Computed values

compound; case; method; remark; segregation energy from a substitutional site in bulk TiN (negative if bound) (most stable site) [eV]
O substituting for N at the Σ13 (510)[001] symmetric tilt grain boundary in rock-salt TiN; 0.91 nm² per solute atom; r²SCAN; not checked against measurements; -0.44